{"compound": "intermetallic Ru9Al", "space_group": "P-6m2, No. 187", "system": "-1.5% (11-20) biaxial strain, out-of-plane dimension fixed", "method": "GFN1-xTB (tight binding)", "strain-induced change in total energy [meV per atom]": 8.715, "⟨σ_∥⟩ (tension positive) [GPa]": -7.603}
{"compound": "intermetallic ScRh4In3", "space_group": "Pmmm, No. 47", "system": "[010] axis strained uniaxially by +1.5%", "method": "CHGNet 0.3.0 (machine-learned potential)", "strain-induced change in total energy [meV per atom]": 0.620, "uniaxial normal stress (compression negative) [GPa]": 0.761}
{"compound": "ordered In0.75Ga0.25As", "space_group": "Amm2, No. 38", "system": "+3% isotropic strain within the (001) plane", "method": "DFT-HSE06", "strain-induced change in total energy [meV per atom]": 18.33, "⟨σ_∥⟩ (tension positive) [GPa]": 2.895}
{"compound": "Al3Mo2Cu", "space_group": "P4/mmm", "system": "-2% biaxial strain in the (001) plane", "method": "DFT-r2SCAN", "remark": "doubtful", "strain-induced change in total energy [meV per atom]": 9.119}
{"compound": "PtSCl2", "space_group": "P-1, No. 2", "system": "+2.4% (100) biaxial strain, out-of-plane dimension fixed", "method": "r2SCAN+rVV10", "strain-induced change in total energy [meV per atom]": 4.264, "⟨σ_∥⟩ (tension positive) [GPa]": 1.379}
{"compound": "Ru2Hf2C3", "space_group": "C2/m", "system": "+1.5% uniaxial strain along [001]", "method": "SevenNet-l3i5 (machine-learned potential)", "strain-induced change in total energy [meV per atom]": 1.223, "uniaxial normal stress (compression negative) [GPa]": 2.027}
{"compound": "niobium molybdenum chromium nitride NbMo2CrN2", "space_group": "P4mm, No. 99", "system": "+1% isotropic strain within the (001) plane", "method": "SevenNet-0 (machine-learned potential)", "strain-induced change in total energy [meV per atom]": 1.952, "⟨σ_∥⟩ (tension positive) [GPa]": 2.545}
{"compound": "SnTe (tin telluride)", "space_group": "Pnma, No. 62", "system": "[010] axis strained uniaxially by +1%", "method": "r2SCAN+rVV10", "strain-induced change in total energy [meV per atom]": 0.355, "uniaxial normal stress (compression negative) [GPa]": 0.355}
{"compound": "cubic mercury telluride", "space_group": "F-43m, No. 216", "system": "-1% isotropic strain within the (110) plane", "method": "r2SCAN-L", "strain-induced change in total energy [meV per atom]": 1.179, "⟨σ_∥⟩ (tension positive) [GPa]": -0.561}
{"compound": "AlGa4NP4", "space_group": "R3m, No. 160", "system": "-1.5% isotropic strain within the (0001) plane", "method": "PET-OMat-S (machine-learned potential)", "strain-induced change in total energy [meV per atom]": 5.104, "⟨σ_∥⟩ (tension positive) [GPa]": -2.985}
{"compound": "TiAl3Cu12", "space_group": "Fmm2", "system": "+0.5% uniaxial strain along [100]", "method": "EAM (force field)", "remark": "doubtful: it relaxed to a cell whose proportions differ from the given one's by over 8%", "strain-induced change in total energy [meV per atom]": 0.120, "uniaxial normal stress (compression negative) [GPa]": 0.594}
{"compound": "W2Mo2SeTe7", "space_group": "Cm, No. 8", "system": "-1% isotropic strain within the (100) plane", "method": "r2SCAN+rVV10", "strain-induced change in total energy [meV per atom]": 2.739, "⟨σ_∥⟩ (tension positive) [GPa]": -1.687}
{"compound": "Sn2Ge3Se2Te3", "space_group": "Imm2, No. 44", "system": "[001] axis strained uniaxially by +1.5%", "method": "PET-OMat-S (machine-learned potential)", "strain-induced change in total energy [meV per atom]": 0.528, "uniaxial normal stress (compression negative) [GPa]": 0.360}
{"compound": "niobium vanadium oxide Nb3VO10", "space_group": "P1, No. 1", "system": "-0.8% isotropic strain within the (001) plane", "method": "DFT-r2SCAN", "strain-induced change in total energy [meV per atom]": 1.311, "⟨σ_∥⟩ (tension positive) [GPa]": -1.888}
{"compound": "intermetallic W3Pd2", "space_group": "I4/mmm, No. 139", "system": "+3% isotropic strain within the (110) plane", "method": "DFT-PBEsol", "remark": "doubtful", "strain-induced change in total energy [meV per atom]": 9.885}
{"compound": "Ge2Si7C", "space_group": "Imm2, No. 44", "system": "[010]–[100] shear strain: +1.5%", "method": "DFT-r2SCAN", "strain-induced change in total energy [meV per atom]": 0.744, "τ [GPa]": 0.862}